DFT results

HSE run on GdSiO (C2/m), +1% uniaxial strain along [11-20] finished: atomic volume = 18 Å³ per atom
GGA-PBEsol run on Ta-Mo compound Ta5Mo2 (R-3m, no. 166) finished: B_0 = 226 GPa